Simulation summary

Task: estimate the r2SCAN meta-GGA result for tetragonal NiRhPt2 (I4/mmm, No. 139).
Answer: mean Bader charge (Ni) 0.43 e, mean Bader charge (Rh) 0.15 e and mean Bader charge (Pt) -0.29 e